Computed values

CaAsP$_2$ (P$\bar{1}$) | HSE06 hybrid DFT | calculated min. direct gap: 0.36 eV | calculated band gap in the presence of spin-orbit coupling: 0.36 eV
Rh$_3$CaSi$_2$ (Imma) | r2SCAN meta-GGA | ρ: 7.06 g/cm3 | formation energy with respect to competing phases: -18 meV per atom | cohesive energy of the solid: 5.61 eV/atom | total DOS at the Fermi energy: 0.34 per eV per atom
PdFe$_5$ (Cmmm) | r2SCAN meta-GGA | calculated VBM–CBM gap: 0.0 eV
Rh$_4$Ca$_3$Ge$_4$ (I$\bar{4}$3m) | r2SCAN meta-GGA | G-modulus: 41 GPa | Young's modulus E: 110 GPa